With r2SCAN+rVV10, we obtain for a 4-atom Ta cluster on Cu(111) (lowest flat-lying form) a minimum Ta–Ta distance within the cluster of 2.51 angstrom, a minimum distance to surface Cu atoms of 2.51 angstrom, an overall charge state of the cluster from Bader charge analysis of 1.42 e, a sum of the Hirshfeld spin moments of the cluster atoms of 0.3 μB and a metal–support adhesion energy of the whole cluster, with the free cluster held in its adsorbed shape (positive if bound) of 10.40 eV.
With r2SCAN-D4//ωB97X-D3(BJ), we obtain for the gas-phase dissociative ionization e⁻ + Ti(NHMe)4 → Ti(NHMe)3⁺ + NHMe + 2 e⁻ (remark: not checked against measurements) a thermochemical threshold at 0 K of 9.08 eV.
With r2SCAN-D4/SMD//B3LYP-D4 with 12 explicit outer waters, we obtain for [Cu(C3H4N2)(OH)](aq) + C3H3N2⁻(aq) ⇌ [Cu(C3H3N2)2]⁻(aq) + H2O (ligand, in any protonation state: pyrazole) (remark: the same calculation in ωB97M-V/SMD missed its lab check; the method's mean absolute error on like measurements is 1.9 log units) a log10 of the association constant at 25 °C of 5.4.
Calculations on the dissociation of adsorbed CH3CHCH2 into adsorbed CH2CHCH2 and H on CO-precovered Rh(111) (9.9 CO per nm²) (1.01 nm² cell) with harmonic transition-state theory on r2SCAN+rVV10//rev-vdW-DF2 (remark: the same calculation in rev-vdW-DF2 missed its lab check on clean surfaces' barriers; the slab's lower magnetic state isn't used) yield a log₁₀ of the forward rate constant k_f (s⁻¹) at 200 °C of 10.7, a log₁₀ of the forward rate constant k_f (s⁻¹) at 300 °C of 11.0, a log₁₀ of the forward rate constant k_f (s⁻¹) at 400 °C of 11.2 and a log10 of the backward rate constant in site⁻¹ s⁻¹ at 300 °C and unit coverages of 8.0.
Calculations on a Ga atom (bonded to 4 O at 1.84 to 1.87 Å) (the 2nd highest in coupling of 3 such) in a-InGaZnO4 (defect-free, quenched sample 8) with r2SCAN with semicore states (remark: such values missed their lab check; a learned potential made the glass) yield a nuclear quadrupole coupling constant C_Q of ⁷¹Ga of 10.8 MHz.
Calculations on BaPtAs2 (space group Cmcm) (r2SCAN structure, axes c < a < b) with r2SCAN with spin–orbit coupling + Boltzmann transport with a constant mean free path (remark: the same calculation in r2SCAN missed its lab check; so anisotropic that a polycrystal's value can lie far from the mean) yield a 295 K ordinary Hall coeff. (low field, B along a, − for electrons, + for holes) of -8.05 ×10⁻¹⁰ m³/C, an ordinary Hall effect (OHE) coefficient in a weak b-axis magnetic field at 295 K (negative for electrons) of 1.78 ×10⁻¹⁰ m³/C, an ordinary Hall coefficient R_0 in the low-field limit (T = 295 K, H ∥ c, negative for electrons) of 11.2 ×10⁻¹⁰ m³/C and a directional mean of the ordinary Hall coefficient for ω_cτ ≪ 1 at 295 K (R_H < 0 for electrons) of 1.66 ×10⁻¹⁰ m³/C.
With ωB97M-V//ωB97X-D3(BJ), we obtain for gaseous TiOF⁺ (cation of: fluorooxotitanium) a lowest-energy spin multiplicity of 1.
Calculations on the second transition state in the aqueous cleavage of the Ge-F bond of Ge(OH)3-F by H3PO4 (3 further explicit waters, etchant at 1 mol/L, associative path; at this point: Ge-F breaks and H transfer) with ωB97M-V/SMD//B3LYP-D4 yield a WBI(Ge–F_leaving) of 0.14, a net atomic charge of the germanium centre from intrinsic atomic orbitals of 1.79 e and an IAO charge q(F) of the leaving atom of -0.64 e.
With r2SCAN, we obtain for a Zn atom (bonded to 5 O; to 4 O without the defect; 2.20 Å from the defect) at interstitial H (charge -1; as a hydroxyl; nearest metals Zn at 2.2 Å, In at 2.5 Å, In at 2.7 Å, Ga at 3.3 Å and Ga at 3.3 Å) in amorphous indium gallium zinc oxide with an atomic ratio of In:Ga:Zn = 3:1:2 (remark: such values missed their lab check; a learned potential made the glass; the structure isn't a minimum in HSE06; it may ionize in a larger cell; metals trap two of the electrons, and in HSE06 such forms are almost never as stable as charge +1; includes a lasting rearrangement of the glass) a C_Q (e²qQ/h) of ⁶⁷Zn of 15.3 MHz and a quadrupole asymmetry parameter η of 0.42.
With r2SCAN+rVV10, we obtain for polar orthorhombic ZrO2 (space group 29) with a cation-site Ti fraction of 6.25% ((111) film at -2% biaxial strain, one quasi-random Zr30Ti2O64 cell) a Born effective charge Z* of Ti (average) of 5.25 e, a Born effective charge Z* of Zr (average) of 5.40 e and a Born effective charge Z* of O (average) of -2.69 e.
Calculations on interstitial H in amorphous In-Ga-Zn oxide (In:Ga:Zn = 1:3:2) (mean over sites) with HISS (remark: a learned potential made the glass; not checked against measurements; some of its traps are shallow in r2SCAN, and may ionise in a larger cell) yield an energy difference at charge -1 (hydroxyl next to two trapped electrons minus hydride) of -0.24 eV.
Calculations on the point defect Mn_{Mo} in molybdenum silicide (MoSi2) (space group I4/mmm) with r2SCAN (remark: it's magnetic in only some functionals) yield a relaxation volume in a 225-site supercell of -4.7 Å^3, a shortest defect–Si distance of 2.56 angstrom, a net atomic charge of the Mn defect atom from Bader analysis of 0.21 e and a m_loc(Mn defect), sign relative to the total moment of the cell of 1.28 μB.